First-principles data

BiWSbO6 in C2; r²SCAN; average volume per atom 14.1 A^3/atom